Calculated properties

We ran HSE06 hybrid DFT on Cu replacing Au (5-fold site) in Al₄Au₂YSi (P4/nmm) (1 in 8) and found that its ΔE_sub is 0.84 eV.

When a neutral vacancy on the P sublattice (next to 3 Al and 1 Ga) in Al₃GaP₂As₂ (R3m) (32-atom cell) is calculated with r2SCAN meta-GGA, the mean outward NN displacement Δr around the defect is -0.081 Å and the maximum host-atom displacement Δr_max is 0.372 Å.

We ran r2SCAN meta-GGA on the (110) surface of La4SbSe2S (Imma) (9.1 Å film) and found that its average nearest-neighbor distance is 2.986 Å, its slab thickness between the outermost nuclei is 6.837 Å and its minimum distance between any two atoms is 2.812 Å.

When V4O2HF7 (P1) is calculated with r2SCAN meta-GGA (remark: doubtful: two programs disagree under PBEsol), the directionally averaged hole effective mass (harmonic mean) is 7.316 mₑ.

We ran r2SCAN meta-GGA on a (110) surface slab of Al₂NiIr₂Ru₃ (about 8 Å thick (on the ordered crystal's own axes), with Ti for the outermost Al) and found that its WF is 4.85 eV.

We ran GGA-PBEsol on a neutral Ga interstitial in GaBAs2 (I-42d) (64-atom cell, from the pure elements) (remark: doubtful) and found that its E_f is 4.12 eV.

We ran r2SCAN meta-GGA on the neutral B interstitial in NbTiC₂ (P4/mmm) (32-atom cell, from the pure elements) and found that its E_f is 2.76 eV.

When a (110) slab of GaZnAg (I4mm) (12.2 Å film) is calculated with GGA-PBEsol, the specific surface energy is 0.59 J/m².

When LaZnSi (F222) is calculated with SOGGA, the density of states within about 0.4 eV of the Fermi energy is 0.548 states/eV per atom.

When a neutral vacancy on the Ti sublattice in BiTi₃ (Pm3̄n) (32-atom cell) is calculated with SG4, the density of states within about 0.4 eV of the Fermi energy is 1.470 states/eV per atom.

We ran GGA-PBEsol on Co23B6 (Fm-3m) and found that its density of states within about 0.4 eV of the Fermi energy is 1.087 states/eV per atom, its electron spin polarization in an energy window around EF is -51.68 % and its largest atomic spin magnetic moment is 1.965 μ_B.

When a neutral vacancy on the Cd sublattice (site 2 of 3) in Cd₅MgTe₆ (P4̄m2) (24-atom cell, from the pure elements) is calculated with GGA-PBEsol, the E_f is 2.63 eV.

When InAg₆Ba₂ (P3̄m1) is calculated with GGA-PBEsol, the average volume per atom is 23.8 A^3/atom.

We ran optPBE-vdW on a (100) slab of MgRb₂Cl₂Br₂ (I4/mmm) (12.5 Å film) and found that its ionization potential (IP) is 5.89 eV.

When P replacing Se in Hg₃Se₂Cl₂ (I2₁3) (1 in 8) is calculated with HSE06 hybrid DFT, the theoretical energy gap between occupied and unoccupied states is 1.430 eV, the net spin magnetisation per cell is 1 μ_B and the largest atomic spin magnetic moment is 0.291 μ_B.

We ran GGA-PBEsol on Al₃BN₂P₂ (P3m1) and found that its B0 is 139 GPa.

We ran GGA-PBEsol on O replacing C (next to 6 V) in TaVCSi (P3̄m1) (1 in 8) and found that its ΔE_sub is -1.84 eV.

When Cr₂Ti (Fd3̄m) is calculated with PBEsol+DMFT, the maximum long-time d-shell magnetic moment in the paramagnetic phase is 0.098 μ_B and the maximum equal-time d-shell moment is 1.993 μ_B.

When RuTaB (Pmma) is calculated with GGA-PBEsol, the density of states within about 0.4 eV of the Fermi energy is 0.507 states/eV per atom.

When a nanosheet of Ge₂SnF₈ (C2/m) (1 layer) is calculated with vdW-DF3-opt2 (remark: doubtful: it includes the strain energy of another functional's geometry), the heat of formation is -2.27 eV atom⁻¹.

We ran GGA-PBEsol on a neutral O interstitial in MoRh2 (Cmcm) (36-atom cell, Rh-rich) and found that its E_f is 0.50 eV.

We ran HSE06 hybrid DFT on a neutral Si antisite on the Ni site in Ni₂SrSi (Pmmn) (32-atom cell, from the pure elements) (remark: doubtful: it includes the strain energy of another functional's geometry) and found that its E_f is 0.26 eV.

When a neutral vacancy on the Nb sublattice (site 4 of 5) in SnNb₁₄Ta (P4/mmm) (32-atom cell) is calculated with r2SCAN meta-GGA, the density of states within about 0.4 eV of the Fermi energy is 1.021 states/eV per atom.

We ran PET-OMAD-S (machine-learned potential) on Y5Ir4In (P4/mmm) and found that its lowest optical phonon frequency at Γ (imaginary shown as negative) is 38.82 cm-1.